Formula, Case, Theory, Remark, NQCC C_Q for ¹⁷O [MHz]
amorphous phase of In-Ga-Zn-O with 3:1:1 cation stoichiometry, "O atom (bonded to 2 In and 1 Ga; 3.66 Å from the defect) at an O vacancy (charge +2; the missing O was bonded to 2 In and 1 Ga; nearest metals Ga at 2.1 Å, In at 2.2 Å, In at 2.3 Å, In at 3.1 Å and Zn at 3.4 Å)", LAK on r²SCAN geometries, such values missed their lab check; a learned potential made the glass, 5.93